First-principles data

Formula & Space group & Case & Theory & Cell length a [Å] & b lattice parameter [Å] & Unit-cell parameter c [Å] & Theoretical density [g/cm^3] & Mean nearest-neighbour distance [Å] & Shortest center-to-vertex distance in the Al coordination polyhedron [Å] \\
\hline
Ga4AlPAs4 & Cm, #8 & +2.25% biaxial strain in the (001) plane & GGA-PBEsol & 13.47 & 4.063 & 9.720 & 4.639 & 2.433 & 2.463 \\